Task: estimate the r²SCAN+rVV10 result for orthorhombic yttrium oxyiodide (No. 59).
Answer: volume 26.7 Å³ per atom

Task: estimate the PET-MAD-S 1.6 (machine-learned potential) result for Mg2ZnO3 (I4/mmm) (+2.4% uniaxial strain along [110]).
Answer: energy relative to the unstrained cell 3.570 meV/atom and uniaxial stress, positive in tension 4.860 GPa